{"compound": "(010)-oriented Ru2CoNiGe4 surface", "space_group": "Cm, no. 8", "system": "5.6 Å thick film", "method": "HSE06 hybrid DFT", "electron work function [eV]": 4.82}
{"compound": "Ti2Co3NiSi3Ge", "space_group": "P1, no. 1", "method": "r2SCAN meta-GGA", "density of states within about 0.4 eV of the Fermi energy [states/eV per atom]": 0.640, "Ti2Co3NiSi4–Ti2Co3NiGe4 mixing energy (C222 endmembers as reference) [meV/atom]": 1.388}
{"compound": "VMnGa", "space_group": "I4mm", "system": "neutral V-on-Ga antisite, 27-atom cell", "method": "r2SCAN meta-GGA", "density of states within about 0.4 eV of the Fermi energy [states/eV per atom]": 0.676}
{"compound": "Cd2Zn3S2Se3", "space_group": "Imm2, no. 44", "system": "Sb_Zn defect (next to 2 S and 2 Se), substitution level 1/9", "method": "HSE06 hybrid DFT", "theoretical largest gap near EF [eV]": 1.065, "theoretical gap between the highest occupied and lowest unoccupied levels [eV]": 0.324, "net μ_spin per cell [Bohr magnetons]": 1, "largest atomic spin magnetic moment [Bohr magnetons]": 0.438}